DFT results

Formula	Space group	System	Theory	Frequency below which heat is carried (50%) [cm-1]	Frequency below which heat is carried (90%) [cm-1]
V₈N	P4₂/mnm	temperature: 300 K	r2SCAN	144	225
Ca2Mo3O8	P-1	at 300 K	r2SCAN+U	69	182
NiCu₂Ba₂F₁₂	P1̄	temperature: 600 K	r2SCAN+U	43	207
T2-MgAl2C2	P-3m1	at 300 K	r2SCAN	145	379
V₃MnS₈	P6₃mc	temperature: 600 K	r2SCAN	50	91
CoSO₄	Cmcm	temperature: 600 K	r2SCAN+U	89	253
Mn₅Ge₂	Ibam	temperature: 600 K	r2SCAN	67	184
TmNiSb	F-43m	at 300 K	r2SCAN	69	147
Zr2Pt2AlSb	I-42d	at 600 K	r2SCAN	51	107
half-Heusler RhHfSb	-	temperature: 600 K	r2SCAN	77	148
Sr₂BaAs₂	P3̄m1	temperature: 300 K	r2SCAN+rVV10	41	108
TaZnO₃F	P1̄	temperature: 300 K	r2SCAN	51	321